DFT results

Task: estimate the r2SCAN+rVV10 result for InSiPSe (P63mc).
Answer: bulk modulus 34 GPa

Q: What does r2SCAN give for NbV5O15 (Cm)?
A: The bulk modulus is 57 GPa.

Task: estimate the r2SCAN result for BeAlF5 (C2/c).
Answer: bulk modulus 52 GPa

Q: What does r2SCAN+rVV10 give for W2SiS6 (P-3m1)?
A: The bulk modulus is 56 GPa.

Task: estimate the r2SCAN result for CaLuAlSi2 (Pnma).
Answer: bulk modulus 82 GPa

Task: estimate the r2SCAN+U result for CrMoO3 (R-3).
Answer: bulk modulus 214 GPa

Q: What does r2SCAN give for ZnCo2O4 (P2/m)?
A: The bulk modulus is 177 GPa.

Task: estimate the r2SCAN result for Sc3SiN2 (P6_3/mmc).
Answer: bulk modulus 154 GPa

Task: estimate the r2SCAN result for ruthenium disulphide (Pbca).
Answer: bulk modulus 175 GPa

Q: What does r2SCAN+rVV10 give for InAlSb2 (R3m)?
A: The bulk modulus is 51 GPa.

Q: What does r2SCAN give for PbBi6O12 (P1)?
A: The bulk modulus is 100 GPa.

Q: What does r2SCAN+rVV10 give for AgMg2ScS4 (I4/mmm)?
A: The bulk modulus is 84 GPa.

Q: What does r2SCAN give for calcium pyrovanadate (Ima2)?
A: The bulk modulus is 130 GPa.

Q: What does r2SCAN give for Co4Be3Si (Im-3m)?
A: The bulk modulus is 233 GPa.

Task: estimate the r2SCAN result for KTlRe2O8 (I-4).
Answer: bulk modulus 25 GPa

Task: estimate the r2SCAN+rVV10 result for NaPrSnSe3 (C2).
Answer: bulk modulus 42 GPa

Task: estimate the r2SCAN+rVV10 result for Mg3VS4 (P-6m2).
Answer: bulk modulus 86 GPa

Q: What does r2SCAN give for Ba6Ru2NH12F (P4/mnc)?
A: The bulk modulus is 51 GPa.

Task: estimate the r2SCAN+rVV10 result for AgNbMo2Te6 (P6_3/mcm).
Answer: bulk modulus 52 GPa

Q: What does r2SCAN give for ZnGa2As2S (Imm2)?
A: The bulk modulus is 72 GPa.

Task: estimate the r2SCAN result for TiW6Re3 (R-3m).
Answer: bulk modulus 319 GPa

Q: What does r2SCAN give for InHfN2 (R-3m)?
A: The bulk modulus is 143 GPa.

Task: estimate the r2SCAN result for Tl2AlTa2VO10 (Pna2_1).
Answer: bulk modulus 59 GPa

Task: estimate the r2SCAN result for CaGa2Al2As4 (P-3m1).
Answer: bulk modulus 67 GPa

Task: estimate the r2SCAN result for Cs4NbInP4 (P2_12_12).
Answer: bulk modulus 16 GPa

Q: What does r2SCAN give for Mg12GaP3N4 (P4/mmm)?
A: The bulk modulus is 94 GPa.

Task: estimate the r2SCAN+rVV10 result for PbHgSe2 (P3m1).
Answer: bulk modulus 46 GPa

Q: What does r2SCAN+rVV10 give for CdIn6As4Se4 (F-43m)?
A: The bulk modulus is 47 GPa.

Task: estimate the r2SCAN result for ScIrAl (Cmcm).
Answer: bulk modulus 145 GPa

Q: What does r2SCAN give for K2LiVO4 (C2/m)?
A: The bulk modulus is 41 GPa.

Q: What does r2SCAN give for rubidium auride (Fm-3m)?
A: The bulk modulus is 12 GPa.

Task: estimate the r2SCAN+rVV10 result for BaPt (P6_3/mmc).
Answer: bulk modulus 58 GPa